First-principles data

Crystal & Symmetry & Case & Functional & E$_{vac}$ − E$_F$ [eV] \\
\hline
3R-Ta$_2$CS$_2$ & R$\bar{3}$m & free-standing 2D crystal, 1 layer thick & PBE+D3(BJ) & 5.31 \\
Ni2Au & C2/m & (100) surface, 19.6 Å film & DFT (LDA) & 5.31 \\